| compound | symmetry | method | result |
|---|---|---|---|
| RbY3Te8 | P2_1/c, no. 14 | r2SCAN+rVV10 | density 5.79 g/cc; energy relative to competing phases 1 meV atom⁻¹; cohesive energy 4.10 eV atom⁻¹ |
| BiVO3 | P21/c | r2SCAN+U | ΔHf -1.93 eV atom⁻¹ |
| K3GdSc2O6 | C2/m, no. 12 | r2SCAN | modulus of rigidity 60 GPa; Young modulus 150 GPa |
| GaAlSiS4 | I-4, no. 82 | HSE06 | calculated energy band gap 2.99 eV |
| Li3I2Br | Cmc2_1, no. 36 | r2SCAN+rVV10 | net magnetization 0.00 μ_B/atom |
| Mn5Ge4O18 | C2/m | r2SCAN | average surface energy γ_avg of the Wulff particle 0.74 J m⁻²; area fraction of the dominant facet family in the Wulff shape 40 %; flatness of the equilibrium crystal shape 1.12; degree of elongation of the equilibrium particle shape 2.03; sphericity of the Wulff shape 0.80; energy of formation of a 5 nm nanocrystal -1.794 eV atom⁻¹ |
| La2AgPO2 | C2/m, no. 12 | r2SCAN | modulus of rigidity 23 GPa; Young modulus 61 GPa |
| BeNiF6 | R-3, no. 148 | HSEsol | calculated energy band gap 3.80 eV |